Simulation summary

TPSS predicts that SnNiPF [P4/mmm] (at 4 GPa) has a density of states within about 0.2 eV of the Fermi level of 0.933 states/eV per atom, a mean Fermi velocity of 2.436 10⁵ m/s, a spin polarisation near the Fermi level of -80.47 % and a largest spin moment on one atom of 0.734 μB. SevenNet-l3i5 (machine-learned potential) gives AgAsO3 [R3m, rhombohedral] a formation energy of -0.51 eV/atom. PBE gives Pb2MgSe2Te [P-3m1, trigonal] (uniaxial [0001] strain of +1.6%) a hole mass (harmonic mean over directions) of 0.229 m_e, an energy relative to the unstrained cell of 1.134 meV/atom and a uniaxial stress, positive in tension of 0.847 GPa. LDA predicts that Ge3Si3N8 [C2] (-1% uniaxial strain along [001]) has a calculated band gap of 2.97 eV. PBEsol gives LiLaMo2O8 [I-4] (remark: doubtful) an electron effective mass of 2.28 m_e. PW91 gives CoZnO3 [R-3, rhombohedral] (uniaxial ε_[0001] = +1%, ε_⊥ = 0) a magnetic moment of 0.20 μB/atom. LDA gives ordered Si0.5Ge0.5 [P3m1, trigonal] a formation energy of 0.02 eV/atom. PBE predicts that TiCo2Al [P4/mmm, tetragonal] ((001) in-plane biaxial strain of +2%, no out-of-plane cell relaxation) has a mean distance to the nearest neighbour of 2.566 Å, a shortest distance from Al to its first shell of neighbours of 2.572 Å and a longest distance from Al to its first shell of neighbours of 2.572 Å.